Simulation summary

According to r²SCAN, the (10-10) surface of Ti9O2N4 (space group P-3c1) (ending in Ti2.5O2 (out of Ti3O2) over Ti3N2) has an electron work function of 3.3 eV. According to r2SCAN with HSE06 band edges, La$_{Zr}$ in t-ZrO$_2$ (in the growth that favours it most) has a formation energy ΔE$_f$ with the Fermi level at the center of the bandgap of 0.82 eV. According to r²SCAN, Hf as a dilute alloying solute in eta-Ti$_3$Cu$_3$O (remark: it replaces Ti) has an enthalpy of solution at saturation of 0.73 eV and a solute-induced volume change of 4.6 Å³ per solute atom. According to r²SCAN, the (101) surface of Hf2NiRuSb2 (space group I-42d) (ending in half a plane of HfSb over Ru, HfSb and Ni) has a surface energy γ of 1.9 J/m^2.